DFT results

## Al$_{2}$TeSe$_{4}$ in I4/m, no. 87, neutral Al vacancy defect (VAl), 28-atom host supercell
PBEsol results
theoretical energy gap between occupied and unoccupied states: 0.000 eV